Calculated properties

Al(iPr-amd)(C2H5)2 adsorbed on Al/Cu-terminated η2-CuAl(001) (axes b < c < a), iPr-amd: N,N'-diisopropylacetamidinate by detailed balance with unit sticking on rev-vdW-DF2 (remark: this method missed its lab check on binding energies; some starts fell apart, so it may be short-lived) → common logarithm of the desorption rate coefficient k_des in s⁻¹ at 200 °C 9.7, common logarithm of the desorption rate coefficient k_des in s⁻¹ at 300 °C 11.9, common logarithm of the desorption rate coefficient k_des in s⁻¹ at 400 °C 13.5